First-principles data

Fe2P-type Pt2Ge / r²SCAN / modulus of volume elasticity: 190 GPa